At the GGA-PBEsol level, In2Ga4P3Sb3 [P3m1] shows a bulk modulus of 58 GPa.
According to HSE06+D3(BJ), β-white phosphorus (pressure: 0.5 GPa) has a calculated smallest direct gap of 3.192 eV. As measured, P (fibrous red phosphorus, P-1) at ambient pressure has a band gap of 1.9 eV.
At the AFQMC level, CsHSe [P2_1/m] shows a cohesive energy of 2.770 eV/atom.
According to HSE, Rh7Pt [Fm-3m] has a density of states within about 0.2 eV of the Fermi level of 0.933 states/eV per atom.
At the SevenNet-0 (machine-learned potential) level, HfPdGe2 [P4/mmm] shows a shear modulus (Hill average) of 24.24 GPa, a Young's modulus (Hill average) of 67.91 GPa, an elastic constant C11 of 148.5 GPa, an elastic constant C12 of 107.1 GPa, an elastic constant C13 of 98.58 GPa and an elastic constant C33 of 128.5 GPa.
At the TM level, CuSiS3 [Pmma] shows a calculated band gap of 0.00 eV.
At the HSE level, LiTaN2 [I-42d] (in the unit cell of LiVN2) (remark: without LO-TO splitting) shows a top optical phonon of 971 cm-1.
According to r2SCAN+rVV10, Pt5S3Se5Te2 [P3m1] has a volume of 21.3 Å³/atom.
At the HSE06+D3(BJ) level, In3GaSe4 [R3m] shows a volume of 26.9 Å³/atom.
At the GAM level, SrTa2O6 (strontium metatantalate) [P4/mmm] shows an energy of formation of -2.56 eV/atom.
At the HSE level, rhombohedral perovskite lanthanum aluminate shows a calculated smallest direct gap of 5.400 eV. When it is measured, the band gap is 5.6 eV (perovskite).
At the PET-MAD-S 1.6 (machine-learned potential) level, Li2HgSiSe2Te2 [Fmm2] (+3.6% shear strain between [010] and [100]) (remark: without LO-TO splitting) shows a top optical phonon of 399 cm-1.
At the TASK level, Co4N (tetracobalt nitride) [Pm-3m] (-1.5% (111) biaxial strain) shows a net moment of 1.40 μB/atom.
According to TPSS, NbVB8 [C2/m] has a density of states within about 0.4 eV of the Fermi level of 0.305 states/eV per atom.
At the optPBE-vdW level, Ag3Al [Cmmm] (on the lattice of Zn3Al) (remark: without LO-TO splitting) shows a top optical phonon of 265 cm-1.
At the r²SCAN level, Mg4PdTl [I422] shows an energy of formation of -0.21 eV/atom.
At the r²SCAN level, NaSbTe2 [C2/m] shows a density of 5.224 g/cm³, a mean distance to the nearest neighbour of 3.131 Å and a mean distance from Sb to its 6 nearest neighbours of 3.090 Å. In experiments on NaSbTe2 (cubic, Fm-3m), the density is 5.24 g/cm³ (X-ray density, metastable, quenched).
At the PET-OMat-S (machine-learned potential) level, MoCo2 [Immm] (+2% (001) biaxial strain) (remark: without LO-TO splitting) shows a top optical phonon of 221 cm-1.
At the HSE level, Zn6TaV3O16 [Cm] shows a density of 5.461 g/cm³, a mean distance to the nearest neighbour of 1.804 Å, a lattice constant a of 11.71 Å, a lattice constant b of 6.139 Å, a lattice constant c of 8.310 Å and a β of the conventional cell of 90.11 °.
At the GGA-PBEsol level, Ni4N [Pm-3m] (-1.2% biaxial strain in the (001) plane) shows a volume of 9.8 Å³/atom.
At the PET-OMat-S (machine-learned potential) level, GaBP2 [P-4m2] shows a bulk modulus of 110 GPa.
At the GGA-PBEsol level, TaVMoRu [P4mm] shows a bulk modulus of 257 GPa.
At the HISS+SOC level, Rh2CdHg3 [Cmmm] (+3% uniaxial strain parallel to [010]) shows a density of states within about 0.2 eV of the Fermi level of 0.242 states/eV per atom, an energy relative to the unstrained cell of 5.124 meV/atom and a uniaxial stress, positive in tension of 2.972 GPa.
At the r2SCAN+SOC level, Zn3Te2Se [Immm] shows an energy of formation of -0.31 eV/atom.
According to rVV10, AlFBrI [R3m] (remark: without LO-TO splitting) has a top optical phonon of 333 cm-1.
At the optB88-vdW level, PdNi2AgSn2 [Cmmm] shows a lowest optical phonon at the zone centre (negative if imaginary) of 21.87 cm⁻¹.
According to OFR2, SrCd3O4 [Pm-3m] (on the lattice of SrCa3O4) has a density of states within about 0.2 eV of the Fermi level of 0.160 states/eV per atom.
At the HSE06+BSE level, Ba3W2O9 [R-3m] shows a binding energy of the lowest direct exciton of 0.818 eV, an energy of the lowest bright exciton of 3.515 eV and a refractive index at 589 nm with excitons of 2.220.
At the optB88-vdW level, Y2GaSb4 [P-4m2] shows an energy of formation of -0.62 eV/atom.
At the r²SCAN level, Zn5InGe [P4/mmm] shows a volume of 17.5 Å³/atom.
According to Stillinger-Weber (force field), Hg2Zn3S2Te3 [Imm2] (under uniaxial strain of +2% in the [100] direction, other dimensions fixed) has a lowest optical phonon at the zone centre (negative if imaginary) of 38.86 cm⁻¹.
At the r2SCAN+rVV10 level, Sr2NiI6 [C2/m] shows a density of 5.186 g/cm³, a mean distance to the nearest neighbour of 2.963 Å, a lattice constant a of 13.83 Å, a lattice constant b of 4.437 Å, a lattice constant c of 10.40 Å and a β of the conventional cell of 92.73 °.